* orthorhombic Ti4MoGeSi2 (space group Cmcm): GGA-PBEsol bulk modulus B 163 GPa
* wurtzite CdSe: rev-vdW-DF2 bulk modulus B 48 GPa [experimental value: bulk modulus = 53 GPa]
* hexagonal SrPdAs (strontium palladium arsenide) (space group P-6m2), in the BaPdAs lattice: GGA-PBEsol bulk modulus B 50 GPa
* tetragonal CsV2S2O (space group P4/mmm): MACE-MPA-0 (machine-learned potential) bulk modulus B 34 GPa
* rhombohedral Zn7Se5Te2 (space group R3m): Stillinger-Weber (force field) bulk modulus B 77 GPa
* trigonal BaPtTeO6 (space group P312): r²SCAN bulk modulus B 103 GPa
* Mg2Sc2Au (space group I4/mmm): DFT-LDA bulk modulus B 70 GPa
* Ta7Rh6 (space group R-3m): MACE-MPA-0 (machine-learned potential) bulk modulus B 213 GPa
* MgCdS2 (space group P-4m2): HSE bulk modulus B 59 GPa
* trigonal Co5Pd intermetallic (space group P-3m1): EAM (force field) bulk modulus B 178 GPa
* hexagonal SrAuAs (strontium gold arsenide) (space group P63/mmc): PET-OMat-S (machine-learned potential) bulk modulus B 56 GPa
* tetragonal Ti3Ru2Pt intermetallic (space group P4/mmm): MACE-MPA-0 (machine-learned potential) bulk modulus B 190 GPa
* Ba3GeO (space group Pm-3m): r²SCAN bulk modulus B 42 GPa
* orthorhombic Pt2RhCoAl4 intermetallic (space group Cmmm): GGA-PBEsol bulk modulus B 203 GPa
* Hf2TiS6 (space group P-31m): rev-vdW-DF2 bulk modulus B 40 GPa
* tetragonal Ca7Bi3O2 (calcium bismuth oxide) (space group I4/mmm): GGA-PBEsol bulk modulus B 44 GPa
* monoclinic Mg2ZrVN4 (magnesium zirconium vanadium nitride) (space group P2/m): SevenNet-0 (machine-learned potential) bulk modulus B 205 GPa
* cubic Rb2O (rubidium oxide) (space group Fm-3m), in the K2O lattice: r²SCAN bulk modulus B 60 GPa
* tetragonal Ni4BSi (space group P4/mmm): GGA-PBEsol bulk modulus B 214 GPa
* MoFeIrSi (space group R3m): PET-OMat-S (machine-learned potential) bulk modulus B 218 GPa
* monoclinic YCuSTe (space group P21/c): PET-OMat-S (machine-learned potential) bulk modulus B 60 GPa
* hexagonal NpN (neptunium nitride) (space group P63mc): DFT-LDA bulk modulus B 149 GPa
* ZnGeO3 (space group R32), on the lattice of NiGeO3: rigid-ion Morse (force field) bulk modulus B 194 GPa
* orthorhombic Cu2CdSnTe4 (copper cadmium tin telluride) (space group Aem2): r²SCAN bulk modulus B 46 GPa
* trigonal LuGeTeO6 (space group P312): MACE-MPA-0 (machine-learned potential) bulk modulus B 138 GPa
* cubic ScNi intermetallic (space group Pm-3m): r²SCAN bulk modulus B 117 GPa
* cubic Mo6NiGa intermetallic (space group Pm-3): SevenNet-0 (machine-learned potential) bulk modulus B 252 GPa
* triclinic C2H7ClN4O4Te (space group P-1): rVV10 bulk modulus B 17 GPa
* BaIn2O4 (space group I4/mmm), on the lattice of SrIn2O4: r2SCAN+D3(BJ) bulk modulus B 167 GPa
* orthorhombic W4VB6 (tungsten vanadium boride) (space group Cmmm): PET-MAD-S 1.6 (machine-learned potential) bulk modulus B 264 GPa
* hexagonal BaCo4O7 (barium cobalt oxide) (space group P63/m): SevenNet-0 (machine-learned potential) (remark: not the ground state) bulk modulus B 79 GPa
* cubic RbNaCu2H4 (rubidium sodium copper hydride) (space group F-43m): PET-OMat-S (machine-learned potential) bulk modulus B 37 GPa